{"formula": "CuVO3 (copper vanadium oxide)", "sg": "C2/c", "xc": "r2SCAN, of the electrons alone, at long wavelengths", "refr. index": 3.327, "linear birefringence": 1.269}